Calculated properties

Within r2SCAN+rVV10, a Cu3Au(111)/rhombohedral perovskite-type LaAlO3(10−10) stack (remark: this method failed a lab check: a work of adhesion's change between two substrates) is found to have a work of separation of 0.90 J/m², an adhesion energy W_ad (capped at twice the metal's surface energy) of 0.90 J/m² and a θ_c of 117 deg.
Within r2SCAN+rVV10, a Mg2Sn(111) (Fm-3m)/Ba4Sb2O(101) (I4/mmm) junction is found to have a work of separation of 0.74 J/m², a shortest film–substrate distance of 1.93 Å and an interface dipole potential step ΔV of 1.46 eV.
Within r2SCAN+rVV10, a Cu2CdSiS4(110) (Pmn2_1)/AlGaN2(010) (Pmc2_1) [wurtzite (10-10)] junction is found to have a work of separation of 0.80 J/m², a shortest film–substrate distance of 1.94 Å and an interface dipole potential step ΔV of 0.52 eV.
a Si(110) (Fd-3m)/AlInP2(112) (P-4m2) [zincblende (110)] junction, lattice match 2 was studied in r2SCAN+rVV10, where its work of separation equals 2.46 J/m², its shortest cross-interface distance d_min equals 2.29 Å and its interfacial dipole shift equals 0.36 eV.
Within r2SCAN+rVV10, CuZn(110) on ZrC(001) (rock salt structure) is found to have a work of separation of 2.27 J/m², an adhesion energy W_ad (capped at twice the metal's surface energy) of 2.27 J/m², a θ_c of 66 deg and an interfacial separation of 2.32 Å.
Within r2SCAN+rVV10, Hf(0001) on Ni2Si(210) (Co2Si structure) (remark: this method failed its lab check) is found to have a work of separation of 4.42 J/m², an adhesion energy W_ad (capped at twice the metal's surface energy) of 4.33 J/m² and a θ_c of 0 deg.
a Ta(110)/TiSi-terminated Mn5Si3-type Ti5Si3(0001) stack was studied in r2SCAN+rVV10, where its work of separation equals 4.24 J/m², its adhesion energy W_ad (capped at twice the metal's surface energy) equals 4.24 J/m², its θ_c equals 61 deg and its interfacial separation equals 1.91 Å.
Within r2SCAN+rVV10, Fm-3m Al(111) on P63/m Si3N4(0001) (remark: this method failed a lab check: work of separation) is found to have a work of separation of 2.62 J/m².
Within r2SCAN+rVV10, an IrGe4(10-11) (P3_121)/NiAl(110) (Pm-3m) junction is found to have a work of separation of 2.14 J/m², a shortest film–substrate distance of 2.30 Å and a contact potential difference Φ(IrGe4) − Φ(NiAl) of -0.28 eV.
a C(100) (Fd-3m)/Cs2Se3(010) (Cmc2_1) junction was studied in r2SCAN+rVV10, where its work of separation equals 0.35 J/m², its shortest film–substrate distance equals 3.21 Å and its interface dipole potential step ΔV equals 1.57 eV.
a Ba3V2O8(0001) (R-3m)/Al2O3(0001) (R-3c) junction was studied in r2SCAN+rVV10, where its work of separation equals 1.71 J/m², its shortest film–substrate distance equals 1.83 Å and its interface dipole potential step ΔV equals -2.48 eV.
a MoO3(100) (Pnma)/AgScSe2(10-14) (P-3m1) junction was studied in r2SCAN+rVV10, where its work of separation equals 0.56 J/m², its shortest film–substrate distance equals 2.14 Å and its interface dipole potential step ΔV equals 1.41 eV.
Within r2SCAN+rVV10, P-3m1 HfTe2(0001) on I4/mmm Pa(101) is found to have a work of separation of 1.37 J/m², a shortest film–substrate distance of 3.12 Å and a contact potential difference Φ(HfTe2) − Φ(Pa) of 1.30 eV.
a Nb2Se3(10-1) (P2_1/m)/AuZn(100) (Pm-3m) junction was studied in r2SCAN+rVV10, where its work of separation equals 1.01 J/m², its shortest film–substrate distance equals 2.43 Å and its contact potential difference Φ(Nb2Se3) − Φ(AuZn) equals 0.39 eV.
Cmcm ZrSi(010) on P-4m2 InGaP2(001) [zincblende (100)] was studied in r2SCAN+rVV10 (remark: this method failed a lab check: work of separation), where its work of separation equals 1.13 J/m².
Within r2SCAN+rVV10, R-3c Ti2O3(01-12) on Fm-3m HfO2(110) (remark: this method failed a lab check: work of separation) is found to have a work of separation of 1.99 J/m².
Within r2SCAN+rVV10, a Cr3Si(100) (Pm-3n)/YSi2(001) (I4_1/amd) junction is found to have a work of separation of 3.66 J/m², a shortest film–substrate distance of 2.29 Å and a contact potential difference Φ(Cr3Si) − Φ(YSi2) of -0.48 eV.
Within r2SCAN+rVV10, a MoS2(0001) (P6_3/mmc)/La2O2Se(0001) (P-3m1) junction is found to have a work of separation of 0.40 J/m², a shortest film–substrate distance of 2.99 Å and an interface dipole potential step ΔV of 0.21 eV.
Within r2SCAN+rVV10, a Mn3Ga(112) (I4/mmm)/Mg2PN3(100) (Cmc2_1) junction (remark: this method failed a lab check: work of separation) is found to have a work of separation of 1.46 J/m².
Within r2SCAN+rVV10, a MoTe2(001) (P2_1/m)/As2Te3(001) (C2/m) junction (remark: this method failed a lab check: work of separation) is found to have a work of separation of 0.27 J/m².
a RhSi(111) (P2_13)/SrMg2As2(0001) (P-3m1) junction was studied in r2SCAN+rVV10 (remark: this method failed a lab check: work of separation), where its work of separation equals 1.81 J/m².
Within r2SCAN+rVV10, P42/mnm SnO2(101) on P42/mnm TiO2(100) is found to have a work of separation of 2.75 J/m², a shortest film–substrate distance of 1.99 Å and an interface dipole potential step ΔV of 0.01 eV.
a Ga2O3(01-12) (R-3c)/LaCrO3(110) (Pnma) junction was studied in r2SCAN+rVV10, where its work of separation equals 2.08 J/m², its shortest film–substrate distance equals 1.87 Å and its interface dipole potential step ΔV equals 1.05 eV.
Within r2SCAN+rVV10, a PtAl(100) (P2_13)/MoO2(001) (P4_2/mnm) junction is found to have a work of separation of 2.32 J/m², a shortest film–substrate distance of 1.80 Å and a contact potential difference Φ(PtAl) − Φ(MoO2) of 0.31 eV.